- amorphous InGaZnO4 of low density (4.75 g/cm³), O atom (bonded to 1 In and 2 Ga at 1.89 to 2.15 Å), defect-free, quenched sample 2: r2SCAN meta-GGA (remark: such values missed their lab check; a learned potential made the glass) electric quadrupole coupling constant C_Q of the O-17 nucleus 4.02 MHz, asymmetry η_Q of the quadrupole coupling tensor 0.69